Ag2Li4Mn2O7 (C2, No. 5) | PBE+U | volume: 10.6 Å³/atom